Calculations on SrCu2SiS4 (I-42m) with PBE0 yield a calculated band gap of 3.24 eV. Measurements on SrCu2SiS4 (trigonal) find a band gap of 3.04 eV.